Calculated properties

We ran CCSD(T)//PBE0-D3(BJ) on the gas-phase reaction BCl2(OMe) → BCl(OMe) + Cl (remark: not checked against measurements) and found that its bond dissociation enthalpy at 298 K is 496.3 kJ/mol.

When the gas-phase reaction MgCl(NHMe) → MgCl + NHMe is calculated with PBE0-D3(BJ) (remark: not checked against measurements), the bond dissociation enthalpy at 298 K is 284.2 kJ/mol and the reaction entropy at 298 K and 1 bar is 148 J/(mol K).

We ran r2SCAN-D4//PBE0-D3(BJ) on the gas-phase reaction TiCl3(OtBu) → TiCl3 + OtBu (remark: not checked against measurements) and found that its bond dissociation enthalpy at 298 K is 419.0 kJ/mol.

When the gas-phase reaction GaCl3(OH2) → GaCl3 + H2O is calculated with ωB97M(2)//PBE0-D3(BJ) (remark: this method missed its lab check), the bond dissociation enthalpy at 298 K is 78.6 kJ/mol.

When the gas-phase reaction Nb(tBu)F4 → NbF4 + tBu is calculated with CCSD(T)//PBE0-D3(BJ) (remark: not checked against measurements), the bond dissociation enthalpy at 298 K is 209.8 kJ/mol.

We ran PBE0-D3(BJ) on the gas-phase reaction Pt(PMe3)2 → Pt(PMe3) + PMe3 (remark: not checked against measurements) and found that its bond dissociation enthalpy at 298 K is 221.4 kJ/mol and its reaction entropy at 298 K and 1 bar is 164 J/(mol K).

We ran ωB97M-V//PBE0-D3(BJ) on the gas-phase reaction Y(NHMe)3 → Y(NHMe)2 + NHMe (remark: not checked against measurements) and found that its bond dissociation enthalpy at 298 K is 373.1 kJ/mol, its Gibbs energy of reaction at 298 K and 1 bar is 323 kJ/mol, its Gibbs energy of reaction at 500 K and 1 bar is 287 kJ/mol and its Gibbs energy of reaction at 700 K and 1 bar is 252 kJ/mol.

We ran r2SCAN-D4//PBE0-D3(BJ) on the gas-phase reaction Hf(NMe2)3(NEtMe) → Hf(NMe2)2(NEtMe) + NMe2 (remark: not checked against measurements) and found that its bond dissociation enthalpy at 298 K is 366.8 kJ/mol.

We ran ωB97M(2)//PBE0-D3(BJ) on the gas-phase reaction ReO3Br → ReO3 + Br and found that its bond dissociation enthalpy at 298 K is 353.2 kJ/mol.

We ran ωB97M-V//PBE0-D3(BJ) on the gas-phase reaction Zr(vinyl)(OMe)3 → Zr(OMe)3 + vinyl (remark: not checked against measurements) and found that its bond dissociation enthalpy at 298 K is 334.1 kJ/mol, its Gibbs energy of reaction at 298 K and 1 bar is 281 kJ/mol, its Gibbs energy of reaction at 500 K and 1 bar is 243 kJ/mol and its Gibbs energy of reaction at 700 K and 1 bar is 205 kJ/mol.

When the gas-phase reaction NbOBr3 → NbOBr2 + Br is calculated with r2SCAN-D4//PBE0-D3(BJ) (remark: not checked against measurements), the bond dissociation enthalpy at 298 K is 383.2 kJ/mol.

When the gas-phase reaction Ti(MeCp)I3 → Ti(MeCp)I2 + I is calculated with ωB97M-V//PBE0-D3(BJ) (remark: unsure, as CCSD(T) disagrees), the bond dissociation enthalpy at 298 K is 177.9 kJ/mol, the Gibbs energy of reaction at 298 K and 1 bar is 132 kJ/mol, the Gibbs energy of reaction at 500 K and 1 bar is 101 kJ/mol and the Gibbs energy of reaction at 700 K and 1 bar is 69 kJ/mol.